Computed values

## amorphous-phase Ga2O3, Ga atom (bonded to 5 O; 3.58 Å from the defect) at interstitial H (charge -1; as H on metal; nearest metals Ga at 1.5 Å, Ga at 1.9 Å, Ga at 2.9 Å, Ga at 3.2 Å and Ga at 3.3 Å)
DFT-r2SCAN results
remark: such values missed their lab check; a learned potential made the glass; usually not the lowest form at this charge
⁷¹Ga quadrupole coupling constant (C_Q): 14.0 MHz
η_Q: 0.17

## InGaZnO4 (amorphous, low density, 5.24 g/cm³), Ga atom (neighbours O at 1.83, 1.83, 1.86 and 1.88 Å; nearest metal Ga at 2.97 Å; 3.51 Å from the defect) at interstitial H (charge +1; as a hydroxyl; nearest metals In at 2.6 Å, Zn at 2.6 Å, Ga at 2.7 Å, In at 2.8 Å and Zn at 2.8 Å)
HSE06 on r²SCAN geometries results
remark: such values missed their lab check; a learned potential made the glass
⁷¹Ga quadrupole coupling constant (C_Q): 7.4 MHz
η_Q: 0.59

## a-Ga-Zn-O (cation ratio Ga:Zn = 1:1), Ga atom (bonded to 4 O at 1.78 to 1.90 Å), defect-free, quenched sample 1
LAK on r²SCAN geometries results
remark: such values missed their lab check; a learned potential made the glass
⁷¹Ga quadrupole coupling constant (C_Q): -22.7 MHz

## amorphous In-Ga-Zn oxide (In:Ga:Zn = 2:3:1), Ga atom (with a share of the trapped electrons; neighbours O at 1.89, 1.90 and 1.93 Å; nearest metal In at 2.60 Å; 2.55 Å from the defect) at interstitial H (charge -1; as a hydroxyl; nearest metals Ga at 2.5 Å, In at 2.5 Å, Ga at 2.6 Å, Ga at 3.0 Å and Ga at 3.0 Å)
HSE06 on r²SCAN geometries results
remark: such values missed their lab check; a learned potential made the glass; it may ionize in a larger cell; metals trap two of the electrons, and in HSE06 such forms are almost never as stable as charge +1
⁷¹Ga quadrupole coupling constant (C_Q): 28.4 MHz
η_Q: 0.13

## a-In–Ga–Zn–O with cation ratio In:Ga:Zn = 3:1:2, Ga atom (bonded to 4 O at 1.82 to 1.87 Å) (the lower in coupling of 2 such), defect-free, quenched sample 1
HSE06 on r²SCAN geometries results
remark: such values missed their lab check; a learned potential made the glass
⁷¹Ga quadrupole coupling constant (C_Q): 10.4 MHz

## amorphous In-Ga oxide (In:Ga = 1:1), Ga atom (bonded to 4 O at 1.80 to 1.89 Å) (the lower in coupling of 2 such), defect-free, quenched sample 4
DFT-r2SCAN results
remark: such values missed their lab check; a learned potential made the glass
⁷¹Ga quadrupole coupling constant (C_Q): -16.1 MHz
η_Q: 0.69

## amorphous Ga-Zn oxide (Ga:Zn = 2:1), Ga atom (bonded to 4 O; 2.20 Å from the defect) at interstitial H (charge +1; as a hydroxyl; nearest metals Ga at 2.2 Å, Ga at 2.3 Å, Ga at 2.6 Å, Ga at 2.8 Å and Ga at 3.4 Å)
LAK on r²SCAN geometries results
remark: such values missed their lab check; a learned potential made the glass
⁷¹Ga quadrupole coupling constant (C_Q): -16.1 MHz

## amorphous In-Ga oxide (In:Ga = 1:5), Ga atom (with a share of the trapped electrons; neighbours O at 1.84, 1.90 and 1.94 Å; nearest metal Ga at 2.55 Å; 4.61 Å from the defect) at an O vacancy holding one H (charge -1; as H on metal; the missing O was bonded to 3 Ga; nearest metals Ga at 2.1 Å, Ga at 2.2 Å, Ga at 2.3 Å, Ga at 3.1 Å and Ga at 3.7 Å)
HSE06 on r²SCAN geometries results
remark: such values missed their lab check; a learned potential made the glass; metals trap two of the electrons, and in HSE06 such forms are almost never as stable as charge +1; includes a lasting rearrangement of the glass; the sign means little, as η is near 1
⁷¹Ga quadrupole coupling constant (C_Q): -17.9 MHz
η_Q: 0.99

## a-Ga-Zn-O (cation ratio Ga:Zn = 5:1), Ga atom (bonded to 4 O; 3.63 Å from the defect) at an O vacancy holding two H (charge +2; as one H on metal and a hydroxyl; the missing O was bonded to 2 Ga and 2 Zn; nearest metals Ga at 1.8 Å, Zn at 2.2 Å, Ga at 2.3 Å, Zn at 2.5 Å and Ga at 3.2 Å)
HSE06 on r²SCAN geometries results
remark: such values missed their lab check; a learned potential made the glass
⁷¹Ga quadrupole coupling constant (C_Q): 11.5 MHz

## amorphous In-Ga-Zn oxide (In:Ga:Zn = 1:3:2), Ga atom (bonded to 4 O; 3.27 Å from the defect) at interstitial H (charge +1; as a hydroxyl; nearest metals Ga at 2.5 Å, In at 2.6 Å, Zn at 2.7 Å, Ga at 2.9 Å and Ga at 3.3 Å)
LAK on r²SCAN geometries results
remark: such values missed their lab check; a learned potential made the glass
⁷¹Ga quadrupole coupling constant (C_Q): 17.4 MHz

## a-In–Ga–Zn–O with cation ratio In:Ga:Zn = 2:1:1, Ga atom (bonded to 4 O at 1.80 to 1.93 Å) (the higher in coupling of 2 such), defect-free, quenched sample 6
DFT-r2SCAN results
remark: such values missed their lab check; a learned potential made the glass
⁷¹Ga quadrupole coupling constant (C_Q): 25.0 MHz
η_Q: 0.40

## a-In–Ga–Zn–O with cation ratio In:Ga:Zn = 2:2:1, Ga atom (bonded to 5 O at 1.86 to 2.19 Å), defect-free, quenched sample 2
r²SCAN with semicore states results
remark: such values missed their lab check; a learned potential made the glass; the sign means little, as η is near 1
⁷¹Ga quadrupole coupling constant (C_Q): 16.6 MHz

## a-In–Ga–Zn–O with cation ratio In:Ga:Zn = 3:2:1, Ga atom (bonded to 5 O; 2.35 Å from the defect) at interstitial H (charge -1; as a hydroxyl; nearest metals Ga at 2.3 Å, Zn at 2.5 Å, Ga at 2.6 Å, In at 2.8 Å and In at 2.8 Å)
DFT-r2SCAN results
remark: such values missed their lab check; a learned potential made the glass; metals trap two of the electrons, and in HSE06 such forms are almost never as stable as charge +1; includes a lasting rearrangement of the glass
⁷¹Ga quadrupole coupling constant (C_Q): -4.6 MHz
η_Q: 0.45

## amorphous In-Ga-Zn oxide (In:Ga:Zn = 1:3:6), Ga atom (bonded to 5 O; to 4 O without the defect; 2.46 Å from the defect) at interstitial H (charge +1; as a hydroxyl; nearest metals Zn at 2.4 Å, Ga at 2.4 Å, Ga at 2.5 Å, Ga at 2.5 Å and Zn at 2.6 Å)
LAK on r²SCAN geometries results
remark: such values missed their lab check; a learned potential made the glass; includes a lasting rearrangement of the glass
⁷¹Ga quadrupole coupling constant (C_Q): -16.9 MHz

## a-In–Ga–Zn–O with cation ratio In:Ga:Zn = 1:1:2, Ga atom (bonded to 4 O at 1.82 to 1.90 Å), defect-free, quenched sample 2
r²SCAN with semicore states results
remark: such values missed their lab check; a learned potential made the glass
⁷¹Ga quadrupole coupling constant (C_Q): 25.0 MHz